Computed values

formula  theory  remark  barrier height from the separately adsorbed reactants [eV]
step in which adsorbed Ni(CH2CHCH2)2 and adsorbed H react to give adsorbed Ni(CH2CHCH2) and adsorbed CH3CHCH2 on Ni(111)  r²SCAN+rVV10//rev-vdW-DF2  the same calculation in rev-vdW-DF2 missed its lab check; the saddle is only one stage's, and another may be higher; DFT didn't follow the whole path  1.10